r²SCAN gives SnCoLa₃ (#221) a lowest optical-branch frequency at the BZ center (negative for an imaginary mode) of 60.21 cm^-1.

r²SCAN gives chalcopyrite InAgS₂ (#122) an a-axis lattice constant of 5.891 Å, a lattice constant c of 11.33 Å, a mass density of 4.845 g/cc and an average nearest-neighbour interatomic distance of 2.500 Å. Measurements on it find a = 5.828, c = 11.19 Å (chalcopyrite, L.T., 298 K) and a density of 5 g/cm³ (chalcopyrite, X-ray).